First-principles data

We ran ωB97M-V//r2SCAN+rVV10 on the reaction H* + H* → H2(g) (recombinative desorption) with one atom from each of two neighbouring top atoms that aren't dimerised (SiH-H and SiH-H) on H-covered Si(001)-2×1, strained by +3.0% in its plane (surface supercell of 2.51 nm²) (remark: r2SCAN+rVV10 missed its lab check on barriers; a lower path may exist) and found that its activation energy is 3.11 eV and its Ea,rev (from adsorbed products) is 2.74 eV.

When the reaction CH3(g) + H* → CH4(g) (abstraction by a radical) at a surface Si atom on H-covered 3C-SiC(001)-2×1 (surface supercell of 1.52 nm²) is calculated with rev-vdW-DF2//r2SCAN+rVV10 (remark: r2SCAN+rVV10 missed its lab check on barriers), the forward reaction barrier from the adsorbed state is 0.09 eV, the ETS − E(separated reactants) is -0.06 eV, the Ea,rev (from adsorbed products) is 1.12 eV and the overall kinetic barrier for reaction and desorption (largest cumulative climb between any state and a later one) is 0.10 eV.

We ran RPBE//r2SCAN+rVV10 on the ligand transfer F* + SiCl2(CH3)2 → Cl* + SiFCl(CH3)2, which hands Cl to a top Hf atom (originally bonded to 6 F) on glassy HfF4 (cell area 1.39 nm²) (remark: r2SCAN+rVV10 missed its lab check on barriers; one site of one small amorphous model) and found that its intrinsic barrier from the adsorbed state is 0.90 eV, its ETS − E_separated reactants is 0.95 eV, its reverse activation barrier relative to the adsorbed products is 0.67 eV and its overall barrier height with desorption, max(Ej − Ei) for state j after state i is 0.95 eV.

We ran HSE06-D3(BJ)//r2SCAN+rVV10 on the etch step (*O)2SiCl2 + HF(g) → (*O)SiCl2F + *OH (HF breaking the Si-O back bond; once the site has reacted with 1 HCl) on OH-functionalized amorphous SiO2 at 4.1 OH/nm² (cleavage of the 1.61 Å bond of the Si initially coordinated by O at 1.60 and 1.61 Å and Cl at 2.02 and 2.04 Å, cell area 1.45 nm²) (remark: r2SCAN+rVV10 missed its lab check on barriers; one patch of a glass that a learned potential made; one site of one small amorphous model; the surface is metastable, as it has a lower form) and found that its ΔE‡ relative to the adsorbed reactants is 1.52 eV, its energy of the transition state with respect to the infinitely separated reactants is 0.90 eV and its Ea (reverse) is 1.50 eV.

We ran rev-vdW-DF2//r2SCAN+rVV10 on the etch step (*Ge)(*GeH)2GeH + H2O(g) + NH3(g) → (*Ge)(*GeH)2Ge(OH) + H2(g) + NH3(g) (H2O replacing H, with NH3 as the proton's relay) on (110) surface of germanium with every outermost atom terminated by a single hydrogen atom (in-plane cell area of 1.36 nm²) (remark: r2SCAN+rVV10 missed its lab check on barriers) and found that its ΔE‡ relative to the adsorbed reactants is 1.40 eV, its energy of the transition state with respect to the infinitely separated reactants is 0.83 eV and its Ea,rev (from adsorbed products) is 1.24 eV.

We ran r2SCAN+rVV10 on the reaction N-H* + SiHCl3 → N-SiHCl2* + HCl on amorphous Si2N2O with 1.7 NH2, 3.4 OH and 3.4 NH per nm² (1.18 nm² cell) (remark: this method missed its lab check on barriers; includes a surface proton's move; its edge-sharing tetrahedra may be unusually reactive; one patch of a glass that a learned potential made; the slab has a lower form) and found that its transition-state energy relative to the adsorbed state is 0.51 eV.

We ran HSE06-D3(BJ)//r2SCAN+rVV10 on the reaction HfCl4 → HfCl3* + Cl* (dissociative adsorption) on monolayer h-BN (1.35 nm² cell) (remark: r2SCAN+rVV10 missed its lab check on barriers; the saddle may be that of another motion) and found that its barrier height ΔE‡ referenced to the adsorbed reactant state is 2.75 eV, its barrier height measured from the separated reactants is 2.24 eV, its Ea (reverse) is 0.15 eV and its effective barrier (largest climb from any state to a later one along the reaction path) is 2.75 eV.

We ran optB88-vdW//r2SCAN+rVV10 on the reaction H2 → H* + H* on Ru(0001), with a full layer of H in fcc hollows (1.01 nm² cell) (remark: r2SCAN+rVV10 missed its lab check on barriers) and found that its transition-state energy relative to the adsorbed state is 1.01 eV and its energy of the transition state with respect to the separated reactants is 0.95 eV.